Simulation summary

formula, case, theory, remark, result
isolated slab with 6 metal-atom layers built from bulk P21/c HfO₂ in the (001) orientation, "2×1 cell, bare, doped with 2 Al for Hf and 1 O vacancy per 53 Å² cell, dopants in the outermost cation layer", r2SCAN+rVV10, not checked against measurements, "energy to dissolve Al from α-alumina, with the displaced host cations forming monoclinic HfO₂ 0.155 eV per Al; doping-induced change in the vacuum level difference (dopant-side surface minus opposite surface) 0.39 eV"
vacuum-separated ZrO₂ (101) slab containing 6 cation planes and constructed from the tetragonal structure (space group P42/nmc), "indexed on a 3.6 × 3.6 × 5.2 Å cell, bare, doped with 1 Al for Zr and 1 interstitial H per 45 Å² cell, dopants in the middle layers", PBEsol on r2SCAN+rVV10 geometries, not checked against measurements; the doped film is only metastable, Al doping energy ΔE with uptake of corundum Al2O3 and H₂O and release of m-ZrO₂ 1.200 eV per Al; absolute value of the change in the vacuum potential jump on dopant incorporation 0.10 eV